Calculated properties

Task: estimate the DFT (PBE) result for a neutral P-site vacancy (site 3 of 3) in ordered InP₀.₅As₀.₅ (space group Pmm2, #25) (24-atom host supercell, chemical potentials taken from the elemental phases).
Answer: formation energy E_f 2.07 eV